With DFT (PBEsol), we obtain for cadmium silicon phosphide chalcopyrite a volume per atom of 20.9 Å³/atom.
Calculations on FeCo$_{2}$In$_{3}$Ga in C2/m with r2SCAN meta-GGA (remark: doubtful) yield a volume per atom of 16.5 Å³/atom.
With PET-MAD-S 1.6 (machine-learned potential), we obtain for Ac$_{4}$Se$_{3}$STe$_{2}$ in Cm (+0.5% [010] uniaxial strain) a volume per atom of 35.6 Å³/atom.
With Stillinger-Weber (force field), we obtain for Cd$_{2}$SSe in I$\bar{4}$2d a volume per atom of 26.2 Å³/atom.